First-principles data

Within r2SCAN+D3(BJ)-ATM, a neutral Ti-on-Ge antisite in ZrTi2GeO8 (Cmm2) (48-atom cell, from the pure elements) (remark: doubtful: it includes the strain energy of another functional's geometry) is found to have an energy of formation of -4.92 eV.
A neutral manganese monovacancy (VMn) in NaMnSi2O6 (C2/c) (relative to the pure elements, supercell of 40 atoms) was studied in hybrid DFT (HSE06), where its energy of formation equals 8.94 eV.
A neutral oxygen monovacancy (VO) in Sr2OPo (P4/nmm) (relative to the pure elements, supercell of 32 atoms) was studied in optB86b-vdW (remark: doubtful: it includes the strain energy of another functional's geometry), where its energy of formation equals 6.43 eV.
Within DFT (r2SCAN), a neutral Cu vacancy in MgCuO2 (Cmme) (32-atom cell, from the pure elements) is found to have an energy of formation of 0.85 eV.
Within DFT (r2SCAN), a neutral hydrogen interstitial (H(i)) in Hf6Al2N (Fm-3m) (relative to the pure elements, supercell of 36 atoms) is found to have an energy of formation of -0.47 eV.
Within DFT (LDA), a neutral tellurium-on-tin antisite (TeSn) in Pb2Sn2Se3Te (Pmmm) (relative to the pure elements, supercell of 32 atoms) (remark: doubtful) is found to have an energy of formation of 1.13 eV.
Within vdW-DF-cx, a neutral tin-on-nickel antisite (SnNi) (site 1 of 3) in Sr2Ni4SnSb3 (P-4m2) (relative to the pure elements, supercell of 30 atoms) (remark: doubtful: it includes the strain energy of another functional's geometry) is found to have an energy of formation of 1.22 eV.
Within r2SCAN+D3(BJ), a neutral germanium monovacancy (VGe) in SrAg4Ge2 (P2/m) (relative to the pure elements, supercell of 28 atoms) (remark: doubtful: it includes the strain energy of another functional's geometry) is found to have an energy of formation of 1.16 eV.
A neutral Te interstitial in CdHg2ZnTe4 (P1) (32-atom cell, from the pure elements) was studied in OFR2 (remark: doubtful: it includes the strain energy of another functional's geometry), where its energy of formation equals 1.20 eV.
A neutral lanthanum monovacancy (VLa) in CaLa2Pt2 (P4/mbm) (relative to the pure elements, supercell of 30 atoms) was studied in hybrid DFT (HSE06) (remark: doubtful: it includes the strain energy of another functional's geometry), where its energy of formation equals 2.53 eV.
A neutral hydrogen interstitial (H(i)) in elpasolite Cs2NaBiF6 (relative to the pure elements, supercell of 30 atoms) was studied in DFT (LDA) (remark: doubtful: it includes the strain energy of another functional's geometry), where its energy of formation equals 1.58 eV.
Within DFT (LDA), a neutral Ti-on-Al antisite (11-fold site) in TiIrAl5 (P4/mmm) (28-atom cell, from the pure elements) (remark: doubtful: it includes the strain energy of another functional's geometry) is found to have an energy of formation of 0.16 eV.
Within AM05, a neutral silicon-on-tantalum antisite (SiTa) (site 2 of 2) in Ta2TiSi3C6 (P3m1) (relative to the pure elements, supercell of 36 atoms) (remark: doubtful: it includes the strain energy of another functional's geometry) is found to have an energy of formation of -0.35 eV.
Within r2SCAN+D3(BJ), a neutral carbon monovacancy (VC) (site 2 of 2) in Si5C3 (I-42m) (40-atom supercell, C-rich conditions) is found to have an energy of formation of 0.02 eV.
A neutral C vacancy (next to 6 Nb) in HfNbInC (P-3m1) (32-atom cell, from the pure elements) was studied in r2SCAN+SOC (remark: doubtful: it includes the strain energy of another functional's geometry), where its energy of formation equals 3.22 eV.
Within DFT (r2SCAN), a neutral germanium-on-carbon antisite (GeC) in Y3GeC (Cmcm) (relative to the pure elements, supercell of 30 atoms) is found to have an energy of formation of 0.31 eV.
A neutral sulfur monovacancy (VS) (next to 2 Cd and 4 Pb) in Pb6CdSnS8 (P2/m) (relative to the pure elements, supercell of 32 atoms) was studied in DFT (PBEsol), where its energy of formation equals 2.29 eV.
A neutral silicon monovacancy (VSi) (site 4 of 4) in Nb4IrPd3Si4 (Pm) (relative to the pure elements, supercell of 24 atoms) was studied in DFT (r2SCAN), where its energy of formation equals 3.02 eV.
Within PET-OMat-S (machine-learned potential), a neutral ruthenium-on-lithium antisite (RuLi) in LiSr2RuO6 (Fm-3m) (relative to the pure elements, supercell of 40 atoms) is found to have an energy of formation of 0.65 eV.
Within DFT (PBEsol), a neutral As vacancy in Bi3AsS3 (P21/m) (28-atom cell, from the pure elements) is found to have an energy of formation of 1.29 eV.
A neutral Ag vacancy in Au2AgTe4 (C2/c) (28-atom cell, from the pure elements) was studied in PET-OMat-S (machine-learned potential), where its energy of formation equals 0.66 eV.
A neutral zirconium monovacancy (VZr) in BaZrP2 (R-3m) (relative to the pure elements, supercell of 28 atoms) was studied in TM (remark: doubtful: it includes the strain energy of another functional's geometry), where its energy of formation equals 7.22 eV.
Within PET-OMat-S (machine-learned potential), a neutral palladium monovacancy (VPd) in CoPdSi (P4/nmm) (relative to the pure elements, supercell of 24 atoms) is found to have an energy of formation of 2.03 eV.
Within hybrid DFT (HSE06), a neutral palladium monovacancy (VPd) (site 1 of 2) in Zr2Pd3Te10 (P-1) (relative to the pure elements, supercell of 30 atoms) (remark: doubtful: it includes the strain energy of another functional's geometry) is found to have an energy of formation of 1.94 eV.